Computed values

ScMn6GaGe5 [P-6m2], neutral Ge vacancy (site 1 of 4), 39-atom cell, from the pure elements
functional: hybrid DFT (HSE06)
remark: doubtful: it includes the strain energy of another functional's geometry
formation energy: 1.3 eV

BiInCs$_2$I$_6$ [R$\bar{3}$], (10$\bar{1}$0) slab, 7.7 Å thick layer
functional: DFT (LDA)
calculated smallest direct gap: 1.546 eV

Ni$_3$Sb [Pm$\bar{3}$n], neutral point defect $\mathrm{Sb_{Ni}}$, Ni-rich environment, 32 atoms per supercell
functional: DFT-PBEsol
formation energy: 1.8 eV

Mg4Pd5Au4 [C2/m], Hg substituting for Au (site 1 of 2), 12.5% Hg
functional: DFT (r2SCAN)
lattice constant a: 14.44 Å
lattice constant b: 4.051 Å
lattice constant c: 10.19 Å
mean distance from the doped site to its 12 nearest neighbours: 2.918 Å
change in volume per atom: 0.882 %

Fe$_2$LaKO$_6$ [P4/mmm], neutral point defect $\mathrm{V_{La}}$, relative to the pure elements, supercell of 40 atoms
functional: DFT (r2SCAN)
formation energy: 12.8 eV

güggenite (Cu$_2$MgO$_3$), point defect $\mathrm{Al_{Mg}}$, 1 in every 8 substituted
functional: DFT (r2SCAN)
density of states within about 0.4 eV of the Fermi level: 0.397 states/eV per atom

Mo$_4$W$_3$Nb$_4$, slab model of the (110) surface, film thickness ~9 Å, plane indexed on the ordered lattice
functional: MS0
work function: 4.2 eV

FeHfGe [P4/nmm]
functional: DFT (r2SCAN)
volume: 16 Å³ per atom

Cr9Co2Ir [Immm]
functional: DFT-PBEsol
formation energy: 0.1 eV per atom

SnV$_2$ [I4/mmm], (110) slab, 4.6 Å thick layer
functional: DFT (r2SCAN)
work function: 4.7 eV

HfTiCrN$_3$ [Cm], point defect $\mathrm{Fe_{Ti}}$ (site 1 of 2), 1 in every 6 substituted
functional: DFT-PBEsol
lattice constant a: 10.03 Å
lattice constant b: 3.056 Å
lattice constant c: 8.522 Å
mean distance from the doped site to its 6 nearest neighbours: 2.161 Å
change in volume per atom: 0.153 %

Mo$_5$Nb$_2$TaC$_8$ [Pm]
functional: r2SCAN+SOC
density of states within about 0.4 eV of the Fermi level: 0.451 states/eV per atom

AuScBa [P4/nmm], (100) slab, 12.0 Å thick layer
functional: rev-vdW-DF2
work function: 2.7 eV

tetragonal V$_2$ZnO$_4$, point defect $\mathrm{Cu_{Zn}}$, 1 in every 4 substituted
functional: hybrid DFT (HSE06)
remark: not the ground state
net spin moment of the cell: 15 μB
largest spin moment on one atom: 1.852 μB

AlPt$_2$MgBa [I$\bar{4}$m2]
functional: DFT-PBEsol
lowest optical phonon at the zone centre (negative if imaginary): 84.29 cm⁻¹

CaPtGa [P-6m2]
functional: optPBE-vdW
density of states within about 0.4 eV of the Fermi level: 0.553 states/eV per atom

Ga$_4$In$_2$P$_5$Sb [Cm], neutral point defect $\mathrm{V_{Ga}}$ (site 4 of 4), relative to the pure elements, supercell of 36 atoms
functional: DFT (r2SCAN)
remark: doubtful: it includes the strain energy of another functional's geometry
formation energy: 4.3 eV

Cd$_6$S$_2$SeTe$_3$ [P3m1]
functional: B3LYP
calculated widest gap near the Fermi level: 1.194 eV
calculated gap between filled and empty levels: 1.194 eV

NiPS [P2$_1$/c], (001) slab, 10.9 Å thick layer
functional: PBEsol+DMFT
largest lasting moment of a d shell in the paramagnet: 0.152 μB
largest instantaneous moment of a d shell: 1.064 μB
mass enhancement of the quasiparticles: 1.251

Ni3AuZn2 [P4/mmm], (110) surface, 4.0 Å film
functional: vdW-DF-cx
density of states within about 0.2 eV of the Fermi level: 0.681 states/eV per atom

ordered In$_{0.5}$Ga$_{0.5}$Se$_{0.5}$Te$_{0.5}$ [P6$_3$mc], point defect $\mathrm{Pb_{In}}$, 1 in every 8 substituted
functional: HSE06+D3(BJ)
remark: doubtful
net spin moment of the cell: 0.500 μB
largest spin moment on one atom: 0.086 μB

Rh$_2$MnS$_4$ [I4$_1$/amd], point defect $\mathrm{Ni_{Mn}}$, 1 in every 4 substituted
functional: PBEsol+DMFT
largest lasting moment of a d shell in the paramagnet: 4.669 μB
largest instantaneous moment of a d shell: 4.708 μB

Ru$_4$Os$_5$As$_6$ [R3]
functional: SevenNet-0 (machine-learned potential)
highest zone-centre vibration of the computed cell: 235.5 cm⁻¹
energy of mixing from Ru3As2 and Os3As2 in the P-3m1 structure: -11.88 meV/atom

ScSbTe [I4/mmm], neutral point defect $\mathrm{V_{Sb}}$, calculated in a cell of 30 atoms
functional: DFT-PBEsol
calculated gap between filled and empty levels: 0.000 eV

AgY$_5$ [P4/mmm], point defect $\mathrm{Ta_{Y}}$ (site 1 of 3), 1 in every 20 substituted
functional: DFT-PBEsol
density of states within about 0.4 eV of the Fermi level: 1.330 states/eV per atom

Ni3Bi2Te2, (001) film, about 12 Å thick (on the ordered crystal's own axes), with Sb for the outermost Bi
functional: HISS
work function: 4.9 eV

Cu$_3$InO$_2$ [Cmce], (110) slab, 9.2 Å thick layer
functional: hybrid DFT (HSE06)
calculated band gap: 1.1 eV

AgYCa$_2$Se$_4$ [P2/m]
functional: SCAN
volume: 25 Å³ per atom

ordered Ag$_2$Cu$_2$TiSe$_{0.5}$S$_{3.5}$ [C2], two dopants in close proximity
functional: r2SCAN+D3(BJ)-ATM+SOC
remark: doubtful: it includes the strain energy of another functional's geometry
interaction energy of the pair (negative for attraction): -0.002 eV

AlRu$_4$Ta$_2$Ti [R$\bar{3}$m], (11$\bar{2}$0) slab, 10.9 Å thick layer
functional: hybrid DFT (HSE06)
work function: 4.7 eV

ordered Sc$_{0.5}$In$_{0.5}$N [P3m1]
functional: HISS
calculated smallest direct gap: 2.815 eV

Ru$_3$Ti$_5$ [P4/mmm], (110) slab, 10.8 Å thick layer
functional: HISS
calculated band gap: 0.0 eV